DFT results

| compound | symmetry | system | method | remark | surface energy [J/m2] |
|---|---|---|---|---|---|
| CsCl-type SiCo (110) surface | Pm-3m | t_film = 13.8 Å | PET-OMat-S (machine-learned potential) | - | 0.82 |
| Al2GaSb3 (010) surface | Cm | t_film = 19.6 Å | MACE-MPA-0 (machine-learned potential) | - | 0.50 |
| Mn3Sn | P63/mmc | (0001) surface, 8.6 Å film | DFT (PBE) | - | 1.51 |
| B1 barium selenide (001) surface | - | t_film = 6.7 Å | DFT (PBE) | - | 0.27 |
| LuNi2B2C | I4/mmm | (100) surface, 3.4 Å film | DFT-LDA | - | 2.61 |
| tantalum disilicide (001) surface | I4/mmm | t_film = 12.3 Å | DFT (PBEsol) | - | 2.16 |
| rock-salt titanium nitride (001) surface | - | t_film = 17.0 Å | DFT-LDA | doubtful: it includes the strain energy of another functional's geometry | 1.75 |
| cupric oxide (101) surface | P4_2/mmc | t_film = 5.1 Å | DFT (PBE) | - | 0.49 |